r2SCAN predicts that orthorhombic SrBr2·H2O (Pnma, No. 62) has a m_e* along b of 0.31 m₀, an electron effective mass along c of 0.34 m₀ and an electron m* (∥ a) of 0.34 m₀.

r2SCAN gives monoclinic Ag2 Al1 Zn1 (Cm, No. 8) an energy width ΔE of the hyperbolic window of 0.00 eV and a mean imaginary part of the interband dielectric function from 800 to 2500 nm of 28.

r2SCAN predicts that orthorhombic Pd2 Ru1 Se2 (Ibam, No. 72) has a product of resistivity and electron mean free path along the least favourable axis of 44.1 ×10⁻¹⁶ Ω m².

r2SCAN predicts that orthorhombic Ca1 Pt1 Sr1 (Pnma, No. 62) has a magnitude of C_Q(Ca) of 0.766 MHz and a position of the highest-frequency peak in the calcium NQR spectrum of 0.156 MHz.

r2SCAN gives monoclinic Al1 As1 O5 Pb1 (C2/c, No. 15) a calculated E_g^dir of 3.91 eV and a calculated band gap in the presence of spin-orbit coupling of 3.56 eV.

r²SCAN+U gives tetragonal Mn1 O10 Si4 Sr1 (P4/ncc, No. 130) a nearest-neighbour Si–O distance of 1.59 angstrom, a nearest-neighbour Mn–O distance of 2.06 angstrom and a nearest-neighbour Sr–O distance of 2.51 angstrom.

HSE06 predicts that rhombohedral O12 Rb2 Ru1 Te3 (R-3m, No. 166) has a calculated band gap of 2.25 eV.

r2SCAN gives rhombohedral O12 Sm6 Tc1 (R-3, No. 148) a local magnetic moment on Tc excluding 4f moments of 0.57 Bohr magnetons.